| Compound | Symmetry | Theory | Remark | Result |
|---|---|---|---|---|
| TaSe4 | Cccm, No. 66 | r2SCAN, from the optical spectrum | - | plasma energy of the free electrons 2.43 eV |
| CoMgGe | P4/nmm, No. 129 | r²SCAN | the magnetic order is undecided | net moment 0.0 μB per atom |
| In3I2Cl | C2/m, No. 12 | r2SCAN+rVV10, averaged at 300 K | - | mean hole mass 0.32 mₑ |
| Li3BrF6 | Cm | HSE06 | without LO-TO splitting | top optical phonon 620 cm⁻¹ |